Relaxed structures from a DFT study of Pt on Al's site in Al7BN8 (Cm)

They can include metastable forms and reference structures, such as a clean host or a free molecule. Learned potentials proposed many of the starting structures, and made any amorphous part.

A periodic cell (Al41B6N48Pt, charge +2, atomic moments summing to 0.8 μB), relaxed in r2SCAN with forces of up to 0.19 eV/Å left:
96
Lattice="9.7657 0 0.0055 4.8829 -9.1373 0.0027 -0.0177 0 -10.5579" pbc="T T T"
Al 5.027 -0.01 -10.553
Al 4.904 -9.106 -10.541
N 12.92 -6.098 -10.53
N 8.019 -3.024 -10.51
Al 9.905 -3.02 -10.538
N 3.12 0 -10.534
Al 7.353 -4.567 -9.78
Al 2.557 -4.574 -9.656
N 10.471 -4.563 -9.697
N 5.617 -7.576 -9.613
Al 12.233 -7.55 -9.626
N 10.22 -7.546 -9.616
N 5.496 -4.518 -9.639
Al 2.437 -1.492 -9.607
N 5.483 -1.526 -9.616
Al 7.361 -1.54 -9.623
N 10.332 -1.473 -9.605
Pt 7.755 -7.418 -9.521
N 8.124 -5.363 -8.325
Al 9.88 -4.731 -7.963
Al 4.896 -1.498 -7.858
Al 4.984 -7.627 -7.835
Al 9.864 -7.635 -7.761
N 12.823 -7.502 -7.813
N 3.071 -4.709 -7.79
Al 4.99 -4.585 -7.846
Al 9.802 -1.582 -7.831
N 2.989 -1.466 -7.774
N 7.865 -1.65 -7.729
N 7.944 -7.975 -7.538
N 5.551 -6.105 -6.975
N 10.66 -6.131 -6.991
B 12.254 -6.088 -6.964
N 10.331 -3.16 -7.045
Al 2.441 -3.115 -6.98
N 5.722 -2.997 -6.978
N 0.784 -0.06 -6.993
N 5.546 -0.028 -6.969
Al 12.265 -9.083 -6.946
Al 7.364 -6.25 -6.945
B 2.41 -0.131 -6.93
B 7.172 -2.62 -6.756
N 12.754 -6.09 -5.382
N 7.82 -2.975 -5.417
N 2.962 -0.046 -5.36
Al 4.872 -6.093 -5.261
N 8.025 -6.072 -5.265
Al 9.907 -6.082 -5.251
N 3.091 -3.046 -5.257
Al 9.745 -3.049 -5.297
N 12.883 -9.121 -5.227
Al 4.953 -3.039 -5.22
Al 0.106 -0.005 -5.238
Al 4.864 -0.013 -5.25
N 5.499 -7.592 -4.364
Al 7.374 -7.591 -4.377
N 10.369 -7.639 -4.363
N 5.481 -4.582 -4.368
Al 7.346 -4.578 -4.405
Al 2.484 -4.538 -4.358
N 10.369 -4.529 -4.374
N 10.349 -1.561 -4.352
Al 12.248 -7.629 -4.35
Al 2.462 -1.575 -4.335
N 5.484 -1.502 -4.332
Al 7.358 -1.436 -4.297
Al 4.941 -7.615 -2.594
Al 9.839 -7.587 -2.592
N 7.918 -7.48 -2.561
N 7.921 -4.641 -2.588
Al 4.95 -4.531 -2.586
Al 9.845 -4.549 -2.603
Al 4.946 -1.522 -2.559
Al 9.835 -1.497 -2.564
N 12.799 -7.735 -2.511
N 3.04 -4.416 -2.517
N 3.03 -1.631 -2.495
N 7.923 -1.36 -2.484
B 7.32 -6.082 -1.855
N 5.691 -6.076 -1.782
N 10.456 -6.072 -1.761
N 5.532 -9.113 -1.708
Al 7.358 -9.099 -1.727
N 10.592 -9.114 -1.729
B 12.229 -9.106 -1.718
Al 12.293 -6.074 -1.709
B 2.455 -3.02 -1.713
N 5.553 -3.031 -1.707
Al 7.391 -3.018 -1.701
N 10.59 -3.024 -1.735
N 7.915 -5.943 -0.43
N 12.747 -9.096 -0.068
Al 9.815 -5.992 -0.068
N 2.999 -2.998 -0.119
Al 5.053 -6.066 -0.006
Al 4.887 -3.015 -0.001

A periodic cell (Al41B6N48Pt, charge +1), relaxed in r2SCAN with forces of up to 0.25 eV/Å left:
96
Lattice="9.7657 0 0.0055 4.8829 -9.1373 0.0027 -0.0177 0 -10.5579" pbc="T T T"
N 3.169 -0.032 -10.552
Al 5.03 -6.097 -10.537
N 12.915 -6.098 -10.519
N 8.02 -3.054 -10.53
Al 9.897 -3.063 -10.542
Al 5.029 -0.026 -10.543
N 5.625 -7.712 -9.722
Al 12.203 -7.569 -9.701
Al 2.514 -1.506 -9.652
Al 7.482 -7.677 -9.647
N 10.351 -7.594 -9.631
Al 2.48 -4.598 -9.64
N 5.485 -4.557 -9.628
N 10.366 -4.602 -9.623
Al 7.366 -4.541 -9.642
N 5.512 -1.564 -9.635
Al 7.381 -1.565 -9.648
N 10.395 -1.522 -9.642
Pt 4.703 -7.714 -7.921
Al 4.901 -4.55 -7.871
Al 9.802 -4.539 -7.85
Al 9.847 -1.56 -7.88
Al 4.978 -1.519 -7.862
N 7.947 -7.75 -7.795
Al 9.849 -7.606 -7.834
N 2.997 -4.657 -7.787
N 7.883 -4.444 -7.787
N 7.931 -1.619 -7.806
N 3.081 -1.406 -7.807
N 12.576 -7.308 -7.71
N 10.423 -9.134 -6.986
N 5.469 -6.062 -6.961
Al 7.368 -6.128 -6.989
N 10.519 -6.042 -6.983
N 5.709 -3.055 -7.004
B 7.32 -3.074 -6.97
Al 2.493 -3.019 -6.971
N 10.418 -3.04 -6.986
N 0.96 -0.076 -7.033
B 2.547 -0.026 -7.023
B 12.127 -5.983 -6.942
Al 7.359 -0.021 -6.942
N 12.703 -6.058 -5.367
N 7.859 -3.043 -5.398
N 2.998 -0.004 -5.397
Al 5.037 -9.124 -5.262
Al 9.769 -9.135 -5.26
N 7.983 -6.09 -5.258
Al 9.757 -3.043 -5.273
N 12.919 -9.123 -5.249
Al 4.825 -6.086 -5.227
Al 9.859 -6.077 -5.232
N 3.134 -3.041 -5.25
Al 5.007 -3.039 -5.245
N 5.497 -7.583 -4.361
Al 7.381 -7.584 -4.36
N 10.37 -7.63 -4.35
Al 12.246 -7.633 -4.356
N 5.493 -4.59 -4.354
Al 7.372 -4.599 -4.359
Al 2.505 -1.553 -4.365
N 5.511 -1.492 -4.354
Al 7.389 -1.488 -4.359
N 10.387 -1.542 -4.369
Al 2.476 -4.514 -4.343
N 10.361 -4.533 -4.341
Al 4.962 -7.633 -2.58
Al 9.847 -7.604 -2.568
Al 4.961 -4.557 -2.572
Al 9.836 -4.582 -2.568
Al 4.966 -1.538 -2.577
Al 9.853 -1.52 -2.589
N 12.811 -7.744 -2.515
N 7.931 -7.491 -2.516
N 7.921 -4.703 -2.514
N 3.046 -4.441 -2.511
N 3.049 -1.656 -2.524
N 7.937 -1.395 -2.515
B 12.23 -9.135 -1.737
N 5.717 -6.101 -1.736
B 7.35 -6.1 -1.722
N 10.441 -6.091 -1.706
Al 12.282 -6.088 -1.698
B 2.467 -3.055 -1.72
N 5.555 -3.048 -1.712
Al 7.394 -3.049 -1.698
N 10.599 -3.048 -1.738
N 0.681 -0.008 -1.737
Al 2.522 -0.01 -1.708
N 5.731 -0.002 -1.738
N 12.774 -9.134 -0.095
N 7.879 -6.097 -0.115
N 2.996 -3.06 -0.121
Al 9.772 -6.083 0.001
Al 4.893 -3.054 0
Al 9.79 -0.064 -0.032

A periodic cell (Al41B6N48Pt, charge +1, atomic moments summing to 1.6 μB), relaxed in r2SCAN with forces of up to 0.19 eV/Å left:
96
Lattice="9.7657 0 0.0055 4.8829 -9.1373 0.0027 -0.0177 0 -10.5579" pbc="T T T"
N 12.893 -6.092 -10.532
N 8.014 -3.05 -10.532
Al 9.891 -3.058 -10.537
N 3.131 -0.013 -10.537
Al 5.001 -0.016 -10.546
N 5.534 -7.676 -9.743
Al 12.193 -7.576 -9.71
Al 7.364 -1.565 -9.652
Al 7.44 -7.656 -9.634
N 10.334 -7.592 -9.643
Al 2.477 -4.598 -9.643
N 10.364 -4.601 -9.627
N 5.48 -4.547 -9.626
Al 7.363 -4.535 -9.638
N 5.492 -1.553 -9.635
Al 2.499 -1.5 -9.643
N 10.383 -1.51 -9.636
Pt 4.783 -7.776 -7.895
Al 4.926 -4.564 -7.858
Al 9.817 -4.545 -7.852
Al 9.827 -1.563 -7.877
Al 4.971 -1.519 -7.858
N 7.934 -7.75 -7.783
Al 9.847 -7.61 -7.847
N 12.589 -7.351 -7.807
N 3.017 -4.67 -7.792
N 7.902 -4.442 -7.789
N 7.918 -1.642 -7.809
N 3.067 -1.397 -7.793
N 10.423 -9.133 -6.99
Al 7.397 -6.108 -6.967
N 10.553 -6.059 -6.995
B 12.168 -6.009 -6.973
N 5.709 -3.051 -7.006
B 7.327 -3.076 -6.98
Al 2.5 -3.027 -6.973
N 10.424 -3.043 -6.988
N 0.955 -0.095 -6.975
B 2.552 -0.009 -6.981
Al 7.362 -0.03 -6.977
N 5.544 -6.043 -6.936
N 12.734 -6.072 -5.391
N 7.866 -3.046 -5.401
N 3.012 0 -5.383
Al 9.781 -9.133 -5.26
N 12.924 -9.121 -5.272
Al 9.764 -3.05 -5.273
N 3.141 -3.042 -5.251
Al 4.861 -6.08 -5.231
N 8.016 -6.09 -5.24
Al 9.887 -6.083 -5.236
Al 5.016 -3.042 -5.248
Al 0.149 0 -5.215
Al 7.391 -7.579 -4.352
Al 12.259 -7.633 -4.365
Al 7.381 -4.599 -4.356
Al 2.493 -4.523 -4.356
Al 2.514 -1.556 -4.358
N 10.394 -1.555 -4.356
N 5.514 -1.493 -4.355
Al 7.39 -1.491 -4.37
N 5.505 -7.585 -4.348
N 10.386 -7.633 -4.35
N 5.502 -4.584 -4.343
N 10.379 -4.537 -4.345
Al 4.957 -7.63 -2.572
Al 9.845 -7.603 -2.571
Al 4.96 -4.551 -2.571
Al 9.84 -4.579 -2.572
Al 4.965 -1.536 -2.578
Al 9.849 -1.523 -2.58
N 12.806 -7.743 -2.521
N 7.927 -7.489 -2.509
N 7.924 -4.7 -2.512
N 3.044 -4.439 -2.517
N 3.048 -1.652 -2.518
N 7.931 -1.395 -2.525
N 5.712 -6.096 -1.737
B 7.346 -6.096 -1.719
N 10.432 -6.09 -1.71
Al 12.271 -6.086 -1.708
B 2.463 -3.05 -1.718
N 5.551 -3.044 -1.708
Al 7.39 -3.048 -1.701
N 10.597 -3.048 -1.732
N 0.669 -0.008 -1.73
Al 2.51 -0.006 -1.703
N 5.716 0 -1.741
B 7.337 -0.002 -1.738
N 7.862 -6.093 -0.11
N 2.988 -3.053 -0.117
N 7.862 -0.003 -0.117
Al 5.012 -6.06 0.003
Al 9.759 -6.083 -0.003
Al 4.884 -3.047 0.003
Al 9.749 -0.06 -0.031

A periodic cell (Al41B6N48Pt, charge +3), relaxed in r2SCAN with forces of up to 0.25 eV/Å left:
96
Lattice="9.7657 0 0.0055 4.8829 -9.1373 0.0027 -0.0177 0 -10.5579" pbc="T T T"
N 12.898 -6.1 -10.519
N 8.018 -3.065 -10.537
Al 9.892 -3.058 -10.541
N 3.155 -0.018 -10.545
Al 5.024 -0.02 -10.548
N 5.566 -7.669 -9.77
Al 12.256 -7.656 -9.803
Al 7.484 -7.648 -9.698
Al 7.371 -4.545 -9.652
Al 7.358 -1.589 -9.666
N 10.393 -7.592 -9.618
Al 2.468 -4.609 -9.641
N 5.473 -4.551 -9.613
N 10.371 -4.596 -9.619
N 5.492 -1.555 -9.628
Al 2.496 -1.49 -9.649
N 10.371 -1.497 -9.626
N 13.061 -8.033 -8.118
Pt 5.101 -7.628 -7.858
Al 4.917 -4.494 -7.864
Al 9.812 -4.52 -7.867
Al 9.775 -1.609 -7.893
Al 4.978 -1.497 -7.86
N 7.868 -7.728 -7.793
Al 9.891 -7.59 -7.841
N 7.912 -4.46 -7.803
N 7.894 -1.755 -7.797
N 3.066 -1.366 -7.787
N 3.002 -4.672 -7.73
N 10.452 -9.108 -6.994
Al 7.456 -6.052 -6.955
N 10.619 -6.019 -6.967
B 7.332 -3.068 -6.984
N 5.695 -3.041 -6.995
N 10.427 -3.036 -6.977
Al 7.391 -0.16 -6.96
N 0.898 -0.114 -6.979
B 2.559 -0.049 -6.973
N 5.559 -6.005 -6.939
Al 2.492 -2.963 -6.946
B 12.079 -5.657 -6.749
N 7.879 -9.132 -5.408
N 12.716 -6.017 -5.4
N 7.857 -3.048 -5.4
Al 9.783 -9.126 -5.261
N 12.899 -9.127 -5.259
Al 9.751 -3.041 -5.26
Al 4.841 -6.053 -5.194
N 8.014 -6.081 -5.237
Al 9.875 -6.071 -5.194
N 3.134 -3.025 -5.238
Al 5.008 -3.025 -5.237
Al 0.097 -0.003 -5.182
N 5.488 -7.571 -4.376
Al 7.382 -7.575 -4.355
N 10.371 -7.625 -4.352
Al 12.233 -7.64 -4.364
N 5.498 -1.483 -4.354
Al 7.372 -1.499 -4.356
N 10.394 -1.545 -4.357
N 5.497 -4.574 -4.346
Al 7.379 -4.587 -4.345
Al 2.477 -4.463 -4.292
N 10.375 -4.523 -4.331
Al 2.51 -1.541 -4.342
Al 4.954 -7.624 -2.579
Al 9.844 -7.604 -2.565
Al 9.833 -4.578 -2.553
Al 4.964 -4.541 -2.563
Al 4.959 -1.535 -2.571
Al 9.847 -1.525 -2.577
N 12.811 -7.727 -2.543
N 7.925 -7.488 -2.521
N 7.921 -4.706 -2.513
N 3.052 -4.431 -2.491
N 3.044 -1.654 -2.51
N 7.932 -1.411 -2.541
B 7.337 -0.04 -1.76
N 5.559 -9.136 -1.734
N 5.72 -6.095 -1.742
B 7.358 -6.093 -1.737
N 10.438 -6.092 -1.707
Al 12.274 -6.086 -1.71
Al 7.391 -3.052 -1.702
B 2.46 -3.041 -1.707
N 5.553 -3.041 -1.702
N 10.601 -3.044 -1.727
Al 2.519 -0.005 -1.71
N 5.717 -0.002 -1.748
N 7.862 -0.06 -0.204
N 7.886 -6.089 -0.124
N 2.984 -3.054 -0.09
Al 9.736 -0.081 -0.057
Al 9.787 -6.082 0.001
Al 5.005 -6.037 -0.023
Al 4.88 -3.039 0.002

A periodic cell (Al41B6N48Pt, charge -1), relaxed in r2SCAN with forces of up to 0.37 eV/Å left:
96
Lattice="9.7657 0 0.0055 4.8829 -9.1373 0.0027 -0.0177 0 -10.5579" pbc="T T T"
Al 4.869 -3.051 -10.552
Al 5.02 -6.105 -10.508
N 12.902 -6.105 -10.525
N 8.014 -3.061 -10.544
Al 9.892 -3.057 -10.542
N 3.155 -0.022 -10.544
Al 5.017 -0.014 -10.55
Al 9.739 -0.019 -10.533
N 5.623 -7.687 -9.719
N 10.36 -7.595 -9.662
Al 12.247 -7.608 -9.656
Al 7.378 -1.571 -9.656
N 10.384 -1.525 -9.654
Al 7.459 -7.665 -9.611
Al 2.486 -4.606 -9.632
N 10.37 -4.598 -9.632
N 5.478 -4.544 -9.629
Al 7.359 -4.545 -9.639
N 5.506 -1.555 -9.648
Al 2.495 -1.498 -9.646
Pt 4.497 -7.885 -7.979
Al 9.79 -4.497 -7.855
Al 4.977 -1.512 -7.866
Al 9.808 -1.46 -7.888
N 7.993 -7.736 -7.782
Al 9.923 -7.581 -7.84
N 2.998 -4.633 -7.786
Al 4.932 -4.594 -7.837
N 7.895 -4.444 -7.807
N 7.885 -1.719 -7.799
N 3.086 -1.393 -7.818
N 12.422 -7.264 -7.738
B 7.419 -9.11 -7.024
Al 7.351 -6.113 -6.981
N 5.547 -6.031 -6.95
N 10.499 -5.979 -6.966
B 12.114 -5.953 -6.956
B 7.316 -3.063 -7.018
Al 2.485 -2.991 -6.985
N 5.688 -3.04 -7.013
N 10.406 -2.987 -7.005
N 0.98 -0.049 -7.019
N 5.562 -0.001 -6.995
Al 7.4 -0.043 -7.008
N 7.9 -9.124 -5.377
N 12.719 -6.042 -5.367
N 7.859 -3.047 -5.396
Al 5.046 -9.097 -5.289
Al 9.785 -9.124 -5.276
N 12.92 -9.127 -5.271
Al 4.867 -6.072 -5.292
N 3.127 -3.024 -5.253
Al 5.008 -3.04 -5.26
Al 9.757 -3.022 -5.286
N 8.001 -6.083 -5.239
Al 9.859 -6.056 -5.229
Al 7.377 -7.572 -4.361
N 10.386 -7.617 -4.359
Al 12.267 -7.624 -4.383
Al 7.36 -4.595 -4.368
Al 2.49 -4.509 -4.35
Al 2.502 -1.533 -4.369
N 5.508 -1.49 -4.359
Al 7.39 -1.488 -4.382
N 10.386 -1.521 -4.368
N 5.496 -7.569 -4.35
N 5.483 -4.575 -4.332
N 10.373 -4.509 -4.341
Al 4.958 -7.629 -2.575
Al 9.846 -7.601 -2.582
Al 4.959 -4.556 -2.563
Al 9.836 -4.572 -2.574
Al 4.959 -1.534 -2.586
Al 9.845 -1.504 -2.588
N 12.806 -7.741 -2.531
N 7.928 -7.491 -2.513
N 7.921 -4.698 -2.518
N 3.041 -4.435 -2.507
N 3.042 -1.646 -2.523
N 7.928 -1.407 -2.54
N 5.71 0 -1.755
N 5.713 -6.095 -1.722
B 7.348 -6.097 -1.707
N 10.438 -6.086 -1.719
Al 12.281 -6.095 -1.699
B 2.463 -3.052 -1.717
N 5.549 -3.04 -1.71
Al 7.39 -3.048 -1.709
N 10.595 -3.042 -1.74
N 0.66 -0.004 -1.716
Al 2.501 -0.001 -1.694
B 7.341 -0.008 -1.733
N 7.853 -0.019 -0.172
N 7.885 -6.092 -0.12
N 2.99 -3.057 -0.121
Al 9.777 -6.089 -0.002

A periodic cell (Al41B6N48Pt, charge -1, atomic moments summing to 1.5 μB), relaxed in r2SCAN with forces of up to 0.31 eV/Å left:
96
Lattice="9.7657 0 0.0055 4.8829 -9.1373 0.0027 -0.0177 0 -10.5579" pbc="T T T"
Al 0.004 0 -10.553
Al 5.019 -6.101 -10.526
N 12.901 -6.083 -10.531
N 8.017 -3.052 -10.533
Al 9.895 -3.048 -10.532
N 3.158 -0.025 -10.542
Al 5.019 -0.012 -10.543
N 5.62 -7.652 -9.766
N 10.344 -7.588 -9.665
Al 7.441 -7.662 -9.627
Al 12.227 -7.557 -9.65
Al 2.485 -4.597 -9.636
N 10.37 -4.594 -9.628
N 5.481 -4.543 -9.637
Al 7.361 -4.542 -9.642
N 5.515 -1.555 -9.644
Al 7.388 -1.558 -9.643
Al 2.503 -1.495 -9.637
N 10.386 -1.509 -9.638
Pt 4.594 -7.86 -7.857
Al 4.92 -4.602 -7.863
Al 9.792 -4.523 -7.854
Al 4.992 -1.526 -7.86
Al 9.844 -1.497 -7.856
N 7.984 -7.764 -7.785
Al 9.907 -7.609 -7.844
N 12.401 -7.31 -7.771
N 3.003 -4.658 -7.793
N 7.892 -4.45 -7.8
N 7.908 -1.673 -7.792
N 3.105 -1.426 -7.814
Al 12.282 -9.12 -6.971
N 5.537 -6.075 -6.981
Al 7.375 -6.144 -6.993
N 10.487 -6.011 -6.971
B 12.098 -6.01 -6.981
N 5.705 -3.066 -7.013
B 7.325 -3.064 -7.004
Al 2.493 -3.02 -6.983
N 10.414 -3.029 -6.996
N 1.023 -0.128 -6.958
B 2.549 -0.023 -6.998
N 5.555 -0.019 -6.981
N 12.715 -6.066 -5.375
N 7.864 -3.054 -5.392
N 3.043 -0.005 -5.356
Al 5.036 -9.122 -5.288
Al 4.851 -6.106 -5.288
N 3.13 -3.038 -5.252
Al 5.008 -3.049 -5.261
Al 9.763 -3.037 -5.279
Al 4.913 -0.003 -5.263
N 12.908 -9.136 -5.234
N 7.993 -6.096 -5.245
Al 9.859 -6.074 -5.229
N 5.499 -7.588 -4.354
Al 7.382 -7.592 -4.361
Al 12.263 -7.633 -4.361
N 5.484 -4.597 -4.358
Al 7.364 -4.604 -4.369
Al 2.489 -4.525 -4.358
Al 2.501 -1.546 -4.364
Al 7.392 -1.498 -4.363
N 10.383 -1.543 -4.352
N 10.386 -7.626 -4.347
N 10.372 -4.528 -4.339
N 5.517 -1.51 -4.349
Al 4.967 -7.63 -2.575
Al 9.847 -7.603 -2.571
Al 4.962 -4.558 -2.578
Al 9.839 -4.573 -2.571
Al 4.964 -1.536 -2.58
Al 9.849 -1.513 -2.58
N 12.814 -7.737 -2.514
N 7.93 -7.491 -2.512
N 7.923 -4.693 -2.521
N 3.045 -4.436 -2.516
N 3.049 -1.652 -2.519
N 7.934 -1.402 -2.515
N 5.716 -6.087 -1.742
B 7.347 -6.093 -1.712
N 10.44 -6.085 -1.717
Al 12.281 -6.088 -1.698
B 2.468 -3.05 -1.716
N 5.552 -3.046 -1.714
Al 7.393 -3.047 -1.699
N 10.599 -3.046 -1.73
N 0.671 -0.009 -1.727
Al 2.51 -0.004 -1.694
N 5.723 -0.001 -1.743
B 7.352 0.001 -1.715
N 12.758 -9.132 -0.118
N 7.888 -6.081 -0.125
N 2.993 -3.05 -0.121
Al 9.771 -6.081 -0.003
Al 4.891 -3.049 0.003

A periodic cell (Al41B6N48Pt, charge -3), relaxed in r2SCAN with forces of up to 0.23 eV/Å left:
96
Lattice="9.7657 0 0.0055 4.8829 -9.1373 0.0027 -0.0177 0 -10.5579" pbc="T T T"
Al 4.869 -3.039 -10.552
Al 4.874 -9.107 -10.504
Al 5.023 -6.095 -10.538
N 12.902 -6.075 -10.535
N 8.014 -3.051 -10.539
Al 9.893 -3.04 -10.532
N 3.164 -0.018 -10.544
Al 5.025 -0.001 -10.544
N 5.636 -7.616 -9.86
N 10.378 -7.587 -9.689
N 5.52 -1.548 -9.657
N 10.395 -1.515 -9.652
Al 7.415 -7.649 -9.628
Al 12.3 -7.573 -9.604
Al 2.489 -4.598 -9.628
N 10.374 -4.589 -9.636
N 5.481 -4.528 -9.647
Al 7.36 -4.544 -9.643
Al 7.395 -1.553 -9.631
Al 2.502 -1.485 -9.634
Al 4.93 -4.621 -7.854
Al 9.783 -4.492 -7.859
Al 5.015 -1.519 -7.862
Al 9.782 -1.398 -7.874
Pt 4.54 -8.006 -7.817
N 8.031 -7.753 -7.796
Al 10.001 -7.594 -7.848
N 12.336 -7.264 -7.765
N 3.004 -4.619 -7.794
N 7.896 -4.472 -7.817
N 7.853 -1.766 -7.778
N 3.134 -1.416 -7.83
Al 12.351 -9.11 -6.984
Al 7.358 -6.146 -6.999
N 5.564 -6.033 -6.967
N 10.48 -5.962 -6.96
B 12.095 -5.999 -6.992
N 5.68 -3.064 -7.016
B 7.3 -3.072 -7.034
Al 2.472 -2.983 -7.001
N 10.39 -2.985 -7.019
B 2.561 -0.001 -7.012
N 5.585 -0.025 -6.979
N 1.078 -0.159 -6.931
Al 4.972 -9.074 -5.362
N 12.711 -6.05 -5.356
N 7.852 -3.067 -5.381
N 7.957 -9.128 -5.344
Al 9.82 -9.136 -5.267
Al 4.855 -6.115 -5.33
Al 4.988 -3.053 -5.273
N 3.106 -3.018 -5.259
Al 9.75 -3.009 -5.298
N 7.996 -6.098 -5.24
Al 9.853 -6.057 -5.23
N 7.961 -0.019 -5.182
N 5.491 -7.587 -4.352
Al 7.371 -7.594 -4.369
Al 12.259 -7.626 -4.358
N 5.464 -4.59 -4.356
Al 7.342 -4.609 -4.381
Al 2.483 -4.512 -4.365
Al 2.475 -1.516 -4.381
Al 7.367 -1.519 -4.353
N 10.357 -1.51 -4.368
N 10.383 -7.609 -4.347
N 10.366 -4.504 -4.346
N 5.495 -1.522 -4.346
Al 4.968 -7.628 -2.573
Al 9.838 -7.596 -2.577
Al 9.834 -4.562 -2.58
Al 4.952 -4.548 -2.588
Al 4.945 -1.532 -2.583
Al 9.834 -1.5 -2.594
N 12.812 -7.725 -2.51
N 7.923 -7.487 -2.512
N 7.921 -4.684 -2.53
N 3.035 -4.426 -2.518
N 3.032 -1.643 -2.523
N 7.921 -1.415 -2.513
N 10.59 -9.135 -1.753
N 5.714 -6.06 -1.764
Al 7.368 -9.131 -1.68
B 7.341 -6.08 -1.714
N 10.436 -6.076 -1.728
Al 12.279 -6.085 -1.694
B 2.459 -3.038 -1.718
N 5.542 -3.038 -1.714
Al 7.384 -3.046 -1.699
N 10.589 -3.039 -1.736
N 0.651 -0.016 -1.725
B 7.348 -0.003 -1.708
N 7.86 -0.007 -0.159
N 7.904 -6.064 -0.139
N 2.99 -3.045 -0.127
Al 9.784 -6.085 -0.002

A periodic cell (Al41B6N48Pt, charge -2, atomic moments summing to 0.8 μB), relaxed in r2SCAN with forces of up to 0.18 eV/Å left:
96
Lattice="9.7657 0 0.0055 4.8829 -9.1373 0.0027 -0.0177 0 -10.5579" pbc="T T T"
Al 4.867 -3.047 -10.552
Al 14.622 -9.131 -10.51
Al 5.015 -6.107 -10.514
N 12.896 -6.094 -10.531
N 8.01 -3.055 -10.543
Al 9.888 -3.051 -10.534
N 3.158 -0.023 -10.544
Al 5.02 -0.009 -10.549
N 5.627 -7.654 -9.782
N 10.365 -7.593 -9.677
N 5.511 -1.553 -9.653
N 10.387 -1.52 -9.652
Al 7.437 -7.66 -9.617
Al 12.271 -7.596 -9.624
Al 2.484 -4.606 -9.63
N 10.369 -4.597 -9.633
N 5.476 -4.539 -9.638
Al 7.357 -4.545 -9.642
Al 7.386 -1.559 -9.645
Al 2.495 -1.494 -9.64
Pt 4.504 -7.909 -7.935
Al 9.785 -4.496 -7.857
Al 4.989 -1.518 -7.866
Al 9.794 -1.426 -7.878
N 8.008 -7.75 -7.786
Al 9.961 -7.591 -7.844
N 2.997 -4.631 -7.791
Al 4.929 -4.611 -7.845
N 7.895 -4.459 -7.813
N 7.87 -1.739 -7.788
N 3.103 -1.407 -7.824
N 12.358 -7.277 -7.739
B 7.411 -9.129 -7.013
Al 7.35 -6.132 -6.99
N 5.553 -6.03 -6.957
N 10.484 -5.97 -6.96
B 12.102 -5.981 -6.973
N 5.681 -3.052 -7.017
B 7.306 -3.069 -7.028
Al 2.474 -2.992 -6.994
N 10.395 -2.987 -7.014
N 1.009 -0.102 -6.968
N 5.564 -0.02 -6.985
Al 7.424 -0.005 -7.018
N 7.919 -9.129 -5.358
N 12.713 -6.045 -5.364
N 7.854 -3.06 -5.392
Al 5.024 -9.1 -5.311
Al 9.793 -9.134 -5.273
Al 4.862 -6.092 -5.31
N 3.117 -3.023 -5.257
Al 4.999 -3.05 -5.268
Al 9.753 -3.017 -5.294
N 8.013 -0.002 -5.251
N 7.997 -6.093 -5.238
Al 9.854 -6.059 -5.228
Al 7.372 -7.584 -4.362
N 10.386 -7.619 -4.358
Al 12.265 -7.628 -4.379
Al 7.348 -4.604 -4.374
Al 2.484 -4.511 -4.357
Al 2.49 -1.53 -4.37
N 5.504 -1.506 -4.357
Al 7.382 -1.5 -4.379
N 10.374 -1.523 -4.36
N 5.491 -7.581 -4.35
N 5.471 -4.585 -4.342
N 10.367 -4.508 -4.344
Al 4.962 -7.631 -2.572
Al 9.841 -7.601 -2.583
Al 4.955 -4.556 -2.573
Al 9.833 -4.569 -2.577
Al 4.954 -1.536 -2.588
Al 9.839 -1.507 -2.586
N 12.808 -7.734 -2.528
N 7.924 -7.491 -2.511
N 7.919 -4.693 -2.524
N 3.037 -4.433 -2.512
N 3.038 -1.647 -2.521
N 7.924 -1.413 -2.535
N 5.705 -0.001 -1.76
N 5.709 -6.082 -1.736
B 7.341 -6.091 -1.709
N 10.433 -6.084 -1.724
Al 12.275 -6.094 -1.698
B 2.459 -3.05 -1.716
N 5.544 -3.041 -1.712
Al 7.385 -3.047 -1.707
N 10.59 -3.044 -1.734
N 0.653 -0.013 -1.716
Al 2.492 0 -1.688
B 7.341 -0.008 -1.727
N 7.849 -0.015 -0.177
N 7.891 -6.081 -0.128
N 2.988 -3.054 -0.124
Al 9.777 -6.089 -0.003
